Calculated properties

Rb3GeSe3 in C2/m | r²SCAN + spin-orbit coupling | hole-band spin splitting: 0.00 meV | valence-band spin-splitting strength α_v: 0.00 eV Å | CB spin splitting: 0.00 meV | spin-splitting strength α in the conduction band: 0.00 eV Å
tetragonal Ca₂AgGa₆Sn in No. 115 | r2SCAN meta-GGA | main component V_zz of the EFG tensor at Ca: -0.81 ×10²¹ V/m² | η_Q(Ca): 0.83 | magnitude of C_Q(Ca): 0.799 MHz | highest NQR transition frequency for Ca: 0.158 MHz | main component V_zz of the EFG tensor at Ag: -5.70 ×10²¹ V/m² | η_Q(Ag): 0.00